| formula | symmetry | theory | result |
|---|---|---|---|
| PdAuZn6 | C2/m | r2SCAN | abs. cross section per particle volume (small sphere in water, 400–700 nm) 15 μm²/μm³; abs. cross section per particle volume (small sphere in water, 700–1350 nm) 2.8 μm²/μm³ |
| Sr2Au2Sn3 | Cmcm | r2SCAN | Sr 4d PDOS at EF (states/eV/Sr atom) 0.34; Au 5d PDOS at EF (states/eV/Au atom) 0.094; Sn 5s PDOS at EF (states/eV/Sn atom) 0.030; Sn 5p PDOS at EF (states/eV/Sn atom) 0.41 |
| Ag2Mn2NpS6 | C2/m | HSE06 | theoretical minimum direct band gap 0.44 eV |
| PdCl3 | C2/c | r²SCAN + SOC | VB spin splitting 0.00 meV; spin-splitting coefficient αVB 0.00 eV Å; conduction band spin-splitting energy 0.00 meV; linear spin-splitting coefficient of the conduction band 0.00 eV Å |